Simulation summary

r²SCAN+rVV10 predicts that the band of the torsion of OH bonded to Hf (the higher in wavenumber of 2 such; one mode per cell) at the reacting site after the step O-Hf(C5H5)(NMe2)(OH)* + H2O → O-Hf(C5H5)(OH)2* + HNMe2 (earlier: HfCp(NMe2)3 binds at O-H and loses NMe2 as HNMe2, then H2O replaces the grafted group's NMe2 with OH, releasing HNMe2) on hydroxylated α-cristobalite SiO2(101) (single silanols, 4.9 OH/nm²) (1.6 nm² surface cell) (remark: the product may have lower forms; less sure, as it couples to atoms that were held) has a contrib. of named motion to band of 77 %.

r²SCAN+rVV10 predicts that the band of the wag of CH2 bonded to two Mo and N (mixed with the rock of CH3 bonded to N; one mode per cell) at the reacting site after the step NMe2* → MeN=CH2* + H* (earlier: NMe2 is adsorbed alone) on pristine Mo(110) (1.1 nm² surface cell) (remark: the product may have lower forms) has a contrib. of named motion to band of 39 %.

r²SCAN+rVV10 predicts that the band of the antisymmetric stretch of H bonded to B and Ge (mixed with the symmetric stretch of H bonded to B and Ge; one mode per cell) at the reacting site after the step B2H6(g) → BH3* + BH3(g) (at the two atoms of one dimer (bare Ge and bare Ge)) on Ge (001) (2×1 phase, H-capped elsewhere) (2.6 nm² surface cell) (remark: the product may have lower forms) has a contrib. of named motion to band of 69 %.

r²SCAN+rVV10 gives the band of the skeletal bend at CH bonded to two C and Pt (mixed with the skeletal bend at Pt bonded to eight C; bend of CH bonded to two C and Pt; one mode per cell) at the reacting site after the step Pt(MeCp)Me3 → C9H15Pt* + H* (Pt(MeCp)Me3 dissociates at a C-H bond of the ring's methyl) on pristine Ir(111) (1.0 nm² surface cell) (remark: the product may have lower forms) a contrib. of named motion to band of 24 %.

r²SCAN+rVV10 predicts that the band of the rock of CH3 bonded to N (mixed with the antisymmetric deformation of CH3 bonded to N; the highest in wavenumber of 3 such; one mode per cell) at the reacting site after the step SiMe3(NMe2) → SiMe3* + NMe2* on bare (0001)-oriented β-Si3N4 surface (1.5 nm² surface cell) (remark: the product may have lower forms) has a contrib. of named motion to band of 47 %.

r²SCAN+rVV10 gives the band of the skeletal bend at C bonded to Mo and O (mixed with the skeletal bend at Mo bonded to five C and O; skeletal bend at O bonded to C and Hf; the 4th highest in wavenumber of 4 such; one mode per cell) at the reacting site after the step Mo(CO)6 → Mo(CO)5* + CO on hydroxylated monoclinic HfO2(-111), with 2.3 terminal OH and 2.3 bridging OH per nm² (1.3 nm² cell) (remark: the product may have lower forms) a contrib. of named motion to band of 35 %.

r²SCAN+rVV10 gives the band of the skeletal bend at CH bonded to two C and Ru (the lower in wavenumber of 2 such; one mode per cell) at the reacting site before the step C5H5* → C5H4* + H* (earlier: Cp is adsorbed alone) on pristine Ru(0001) (1.0 nm² surface cell) a contrib. of named motion to band of 65 %.